| Formula | Symmetry | System | Functional | Result |
|---|---|---|---|---|
| Au2 Ga1 Y3 | P4/mmm | neutral gallium-on-gold antisite defect, cell size N_atoms = 24 | r2SCAN+SOC | D(E) averaged from about 0.4 eV below to about 0.4 eV above E_F 0.551 states/eV per atom |
| Pd9 W1 Zn2 | P4/mmm | - | PBEsol | D(E) averaged from about 0.4 eV below to about 0.4 eV above E_F 0.691 states/eV per atom |
| Ge1 Ni2 Pd1 Pt1 Si3 | Pm | - | PBEsol | D(E) averaged from about 0.4 eV below to about 0.4 eV above E_F 0.303 states/eV per atom; mixing energy relative to PtPdNi2Ge4 and PtPdNi2Si4 in the Pm structure 1.255 meV atom⁻¹ |
| Al2 Cu1 Pt2 Ru1 | P-4m2 | neutral interstitial aluminum, cell size N_atoms = 24 | HSE06 | D(E) averaged from about 0.4 eV below to about 0.4 eV above E_F 0.401 states/eV per atom |
| YCo2AlC | Cmcm | - | r2SCAN | D(E) averaged from about 0.4 eV below to about 0.4 eV above E_F 0.569 states/eV per atom |
| Al1 Co2 Zr1 | Fm-3m | substitutional gallium on the aluminum site, sublattice concentration 1/8 | r2SCAN | D(E) averaged from about 0.4 eV below to about 0.4 eV above E_F 0.434 states/eV per atom; DOS spin polarization near E_F 56.69 %; cell spin magnetic moment 8.003 μ_B; largest on-site spin moment 0.796 μ_B |
| Ge1 Ir2 Mg4 Si1 | P-6m2 | - | r2SCAN+SOC | D(E) averaged from about 0.4 eV below to about 0.4 eV above E_F 0.278 states/eV per atom |
| Ba1 Ge1 Pd3 | Imma | substitutional silver on the palladium site (site 2 of 2), sublattice concentration 1/18 | r2SCAN+SOC | D(E) averaged from about 0.4 eV below to about 0.4 eV above E_F 0.404 states/eV per atom |
| Pd12 Ti3 Zr1 | P4/mmm | neutral palladium vacancy (site 3 of 5), cell size N_atoms = 32 | r2SCAN | D(E) averaged from about 0.4 eV below to about 0.4 eV above E_F 0.771 states/eV per atom |
| Ir4 Mg2 Si4 Sr1 | I-42m | neutral magnesium vacancy, cell size N_atoms = 33 | PBEsol | D(E) averaged from about 0.4 eV below to about 0.4 eV above E_F 0.397 states/eV per atom |
| N1 Pd1 V3 | R-3m | - | WC | D(E) averaged from about 0.4 eV below to about 0.4 eV above E_F 1.008 states/eV per atom |
| Ba1 Bi3 Ti1 | P6_3/mmc | substitutional strontium on the barium site, sublattice concentration 1/6 | r2SCAN | D(E) averaged from about 0.4 eV below to about 0.4 eV above E_F 0.585 states/eV per atom |